Simulation summary

DFT-PBEsol run on tetragonal AlB2P2As (I-4m2) finished: polycrystalline shear wave velocity = 5.079 km/s, elastic Debye temperature θ_D = 678.1 K
PET-OMAD-S (machine-learned potential) run on cubic NaLiSe (F-43m) finished: polycrystalline shear wave velocity = 1.996 km/s, elastic Debye temperature θ_D = 237.3 K